First-principles data

Task: estimate the transition-state theory on optB88-vdW//r2SCAN+rVV10 result for pentakis(dimethylamido)tantalum adsorbed on a full inhibitor layer of (dimethylamino)trimethylsilane (bound by SiMe3(NMe2) + H* → SiC3H9* + C2H7N; 2.8 per nm²), less one molecule per cell, on a-SiO₂ with an OH site density of 4.1 sites/nm² (slab cell with a surface area of 1.45 nm²) (remark: not checked against measurements; one patch of a glass that a learned potential made; the slab has a lower form; with estimated vibrations).
Answer: log10 k_des (k_des in s⁻¹) for desorption of the intact molecule at 150 °C 9.1, log10 k_des (k_des in s⁻¹) for desorption of the intact molecule at 250 °C 11.1 and log10 k_des (k_des in s⁻¹) for desorption of the intact molecule at 350 °C 12.5